* BiScAl2O6 (R3, no. 146), neutral interstitial Li, 40-atom cell, from the pure elements: r²SCAN formation energy 2.33 eV
* Li2TaNbO6 (R3, no. 146), neutral Ta vacancy, 40-atom cell, from the pure elements: GGA-PBE formation energy 17.29 eV
* In3Ga2P4As (Cm, no. 8), neutral Ga vacancy (next to 4 P), 30-atom cell, from the pure elements: MACE-MPA-0 (machine-learned potential) formation energy 2.92 eV
* Ge7Si5 (Cm, no. 8), neutral Si vacancy (site 1 of 5), 36-atom cell, Si-rich: GGA-PBEsol formation energy 2.58 eV
* Cu6ZnGe (P-6m2, no. 187), neutral Cu vacancy (site 1 of 2), 24-atom cell, from the pure elements: GGA-PBEsol formation energy 0.73 eV
* InAlSb2 (P-4m2, no. 115), neutral Sb vacancy, 32-atom cell, from the pure elements: LDA (remark: doubtful: it includes the strain energy of another functional's geometry) formation energy 2.98 eV
* GeSi5N8 (R-3m, no. 166), neutral Ge-on-Si antisite defect (6-fold site), 28-atom cell, from the pure elements: GGA-PBE formation energy 2.84 eV
* Hf8C5 (R-3m, no. 166), neutral C vacancy (site 3 of 3), 26-atom cell, C-rich: PET-OMAD-S (machine-learned potential) formation energy 2.07 eV
* MgCd3Zn4O8 (Cm, no. 8), neutral Cd interstitial, 32-atom cell, from the pure elements: r2SCAN+rVV10 (remark: doubtful: it includes the strain energy of another functional's geometry) formation energy 3.16 eV
* SnGeSe4 (P-3m1, no. 164), neutral Se vacancy (next to 3 Sn), 24-atom cell, from the pure elements: r2SCAN+D3(BJ) formation energy 1.58 eV
* NbTi3Si4 (Pmmm), neutral Nb vacancy, 32-atom cell, from the pure elements: GGA-PBEsol (remark: doubtful: it includes the strain energy of another functional's geometry) formation energy 1.90 eV
* Sc2GaN3 (Immm, no. 71), neutral Ga-on-Sc antisite defect, 30-atom cell, from the pure elements: PET-OMAD-S (machine-learned potential) formation energy 3.86 eV
* Al3InN4 (P-43m, no. 215), neutral N vacancy, 32-atom cell, from the pure elements: SCAN (remark: doubtful: it includes the strain energy of another functional's geometry) formation energy 4.74 eV
* Hf2Ta3C5 (C2/m, no. 12), neutral Ta vacancy (site 1 of 2), 30-atom cell, from the pure elements: GGA-PBE (remark: doubtful: it includes the strain energy of another functional's geometry) formation energy 6.90 eV
* Ti2Mo2CN (I-4m2, no. 119), neutral Mo vacancy, 30-atom cell, from the pure elements: r²SCAN (remark: doubtful: it includes the strain energy of another functional's geometry) formation energy 2.12 eV
* HgZnSSe (R3m, no. 160), neutral Hg vacancy (site 2 of 4), 48-atom cell, from the pure elements: r²SCAN (remark: doubtful: it includes the strain energy of another functional's geometry) formation energy 1.34 eV
* SiC4 (R3m, no. 160), neutral C vacancy (site 7 of 8), 40-atom cell, Si-rich: LDA (remark: doubtful: it includes the strain energy of another functional's geometry) formation energy 2.38 eV
* MgCuSn (F-43m), neutral Cu vacancy, 24-atom cell, from the pure elements: PET-OMat-S (machine-learned potential) formation energy 0.81 eV
* Pt5Rh3 (I4/mmm, no. 139), neutral Rh vacancy (next to 10 Pt and 2 Rh), 32-atom cell, Pt-rich: GGA-PBEsol formation energy 1.04 eV
* Ti3Sb (Pm-3n), neutral H interstitial, 32-atom cell, Ti-rich: PET-OMat-S (machine-learned potential) formation energy -0.70 eV
* In3P2As (Pmm2, no. 25), neutral As interstitial, 24-atom cell, from the pure elements: r²SCAN formation energy 3.12 eV
* Ti4VCrC4 (C2/m, no. 12), neutral C vacancy (next to 1 Cr, 3 Ti and 2 V), 30-atom cell, from the pure elements: LDA formation energy 1.86 eV
* M-type LuTaO4 (C2/c), neutral Ta vacancy, 24-atom cell, from the pure elements: GGA-PBEsol (remark: doubtful: it includes the strain energy of another functional's geometry) formation energy 17.22 eV
* WMoSe2Te2 (P3m1, no. 156), neutral W interstitial, under +2.25% of biaxial strain in the (0001) plane, 24-atom cell, from the pure elements: rev-vdW-DF2 formation energy 4.34 eV
* Ge3Si3N8 (C2, no. 5), neutral interstitial Cu, 28-atom cell, from the pure elements: r²SCAN (remark: doubtful: it includes the strain energy of another functional's geometry) formation energy 6.85 eV
* HfTi3O8 (P-4m2), neutral Hf vacancy, 48-atom cell, from the pure elements: GGA-PBEsol formation energy 17.04 eV
* HfTiO4 (Pmc2_1, no. 26), neutral Hf interstitial, 24-atom cell, from the pure elements: GGA-PBEsol formation energy 1.06 eV
* WO3 (Cmmm), neutral Cu interstitial, under +0.75% of biaxial strain in the (110) plane, 32-atom cell, W-rich: GGA-PBE (remark: doubtful: it includes the strain energy of another functional's geometry) formation energy 0.97 eV
* AlNbO4 (Pbcn, no. 60), neutral O interstitial, 48-atom cell, from the pure elements: GGA-PBE (remark: doubtful: it includes the strain energy of another functional's geometry) formation energy 2.79 eV
* Na4SnO3 (P1), neutral Na vacancy (site 4 of 4), 32-atom cell, from the pure elements: PBE+D3(BJ) (remark: doubtful: it includes the strain energy of another functional's geometry) formation energy 2.29 eV
* Cu2Mn2AsSb (P4mm), neutral Cu vacancy, 24-atom cell, from the pure elements: LDA (remark: not the ground state; doubtful: it includes the strain energy of another functional's geometry) formation energy -0.23 eV
* Mg3Sb2 (P-3m1), neutral Mg vacancy (6-fold site), 45-atom cell, Mg-rich: GGA-PBE (remark: doubtful: it includes the strain energy of another functional's geometry) formation energy 1.43 eV